CsPbInCl<sub>6</sub> (P312), ε_[11-20] = -1.6%, uniaxial | MACE-MPA-0 (machine-learned potential) | lowest ω<sub>opt</sub>(Γ) (< 0 if imaginary): 26.94 cm-1
YTi<sub>5</sub>Al<sub>4</sub> (P4/mmm) | PET-OMat-S (machine-learned potential) | lowest ω<sub>opt</sub>(Γ) (< 0 if imaginary): 65.99 cm-1
yttrium monosilicide (Cmcm), cell parameters taken from LuSi | PBEsol | lowest ω<sub>opt</sub>(Γ) (< 0 if imaginary): 168.8 cm-1
SrRh<sub>2</sub>Sb<sub>2</sub> (P3<sub>2</sub>21) | r2SCAN | lowest ω<sub>opt</sub>(Γ) (< 0 if imaginary): 47.85 cm-1
Ti<sub>4</sub>Ni<sub>4</sub>In<sub>2</sub>SbAs (I-4) | PBEsol | lowest ω<sub>opt</sub>(Γ) (< 0 if imaginary): 105.1 cm-1
SnPtGe (F-43m) | PBEsol | lowest ω<sub>opt</sub>(Γ) (< 0 if imaginary): 137.4 cm-1 | electron-phonon coupling constant λ: 0.556 | mean free path of electrons at room temperature: 7.605 nm
Ag2O (Fm-3m) | MACE-MPA-0 (machine-learned potential) | lowest ω<sub>opt</sub>(Γ) (< 0 if imaginary): 52.46 cm-1
BaSr<sub>2</sub>In (I4/mmm) | PET-OMat-S (machine-learned potential) | lowest ω<sub>opt</sub>(Γ) (< 0 if imaginary): 33.22 cm-1